DFT results

Crystal & Symmetry & System & Functional & Remark & Result \\
\hline
CdMgS2 & R3m & (11-20) surface plane, 6.1 Å film & HSEsol & - & calculated energy gap 3.38 eV \\
NbSTe & R3m & sheet, 3 layers & PBE & doubtful & WF 4.99 eV \\
AlInSb2 & P3m1 & - & optB88-vdW & doubtful: the gap is so narrow that the bands may be crossed or inverted & calculated energy gap 0.09 eV \\
WTaS4 & P-6m2 & La_Ta center, 1 in 4 & optB86b-vdW & - & DOS within ~0.4 eV of EF 0.292 states/eV per atom \\
Si3GeO8 & C2 & - & PBEsol & doubtful: it includes the strain energy of another functional's geometry & formation energy -2.58 eV atom⁻¹ \\
HgMgTe2 & R3m & (11-20) surface plane, 9.2 Å film & rVV10 & doubtful: it includes the strain energy of another functional's geometry & specific surface energy 0.35 J/m² \\
PtCoFe2 & Immm & (010) surface plane, 8.5 Å film & r²SCAN & - & calculated energy gap 0.00 eV \\
SnTi2O6 & C222 & - & SevenNet-0 (machine-learned potential) & doubtful: the cell and its end members may not have kept one structure & ΔE_mix vs. P6222 TiO2 and P6222 SnO2 -31.90 meV per atom \\